WC run on W3Si5C8 in Cm, Al replacing Si (site 5 of 5), substitution level 1/10 (remark: doubtful: it includes the strain energy of another functional's geometry) finished: ΔE_sub = 0.30 eV
PBEsol run on Cd2CaTeO6 in R3 finished: mh* (harmonic average over directions) = 3.373 m_e, arithmetic mean of the Voigt and Reuss shear moduli = 54.51 GPa, Hill-averaged Young's modulus = 142.6 GPa, stiffness matrix element C11 = 226.8 GPa, stiffness matrix element C12 = 113.6 GPa, stiffness matrix element C13 = 81.24 GPa
r2SCAN+D3(BJ) run on Cd3Mg3S4Te2 in P3m1, Br replacing Te (next to 3 Cd and 1 Mg), substitution level 1/8 (remark: doubtful) finished: ΔE_sub = -0.02 eV
LDA run on Zn8SSe7 in P1, neutral Se interstitial, 32-atom cell, from the pure elements (remark: doubtful: it includes the strain energy of another functional's geometry) finished: E_f = 1.92 eV
PET-MAD-S 1.6+D3(BJ) (machine-learned potential) run on CsNa4LiBi2 in P3m1 finished: volume per atom = 34.1 Å^3/atom
LDA run on intermetallic PdAuNiSn2(11-20) surface in P3m1, film thickness 8.7 Å finished: workfunction = 4.67 eV
r2SCAN run on YTaN2 (yttrium tantalum nitride) in P6_3/mmc, (11-20) face, film thickness 4.7 Å finished: surface energy per unit area = 2.35 J/m²
r2SCAN run on TaW3Mo4 in P2/m finished: elastic Debye temperature θD = 400.1 K
r2SCAN run on BaO2 (barium oxide) in Immm finished: calculated bandgap energy = 2.47 eV
TASK run on NiB2O4 in C2/c (remark: not the ground state) finished: calculated energy gap between occupied and unoccupied states = 2.505 eV
PBEsol+DMFT run on filled skutterudite SnCo4Sb12 finished: largest local d moment surviving at long times in the paramagnet = 0.043 μB, maximum instantaneous local moment of a d shell = 1.328 μB
r2SCAN run on Rb2CdNiF6 in Fm-3m (remark: not the ground state) finished: bulk modulus B = 76 GPa
PBEsol run on U3As4 (uranium arsenide) in I-43d, Y replacing U, substitution level 1/12 finished: ΔE_sub = -1.40 eV
r2SCAN run on MgTa2O6 in P42/mnm, P substituting for O (site 2 of 2), 1 in 24 finished: total spin moment ms of the cell = 1 μB, largest on-site spin moment = 0.469 μB
HSE06 run on USn3 in Pm-3m, (111) surface, 7.9 Å film (remark: not the ground state; doubtful) finished: workfunction = 3.85 eV
r2SCAN run on Y2NbIr4Si3 (yttrium niobium iridium silicide) in P-4m2, As replacing Si (5-fold site), substitution level 1/12 finished: ΔE_sub = 0.84 eV